First-principles data

La3Y5Bi4As2Te2 (Cm) by MACE-MPA-0 (machine-learned potential) → volume 31.2 Å³/atom
intermetallic Ni₆CuIn₅ (P-6m2), Pd incorporated on the Ni sublattice, 1 out of 18 by DFT-r2SCAN → substitution energy -0.47 eV
ordered LaTe₀.₇₅S₀.₂₅ (R-3m) by DFT-r2SCAN → formation energy -1.98 eV/atom
barium ruthenium oxide (Ba₃Ru₂O₈) (R-3m) by DFT-HSE06 → largest spin moment on one atom 0.600 μB